Simulation summary

Crystal, Functional, Remark, Ti-N bond length within the adsorbate [Å], N-H bond length within the adsorbate [Å]
adsorbed Ti(HF)(NH)F2 on N/Ti-terminated TiN(100), rev-vdW-DF2, "some starts fell apart, so it may be short-lived", 1.79, 1.02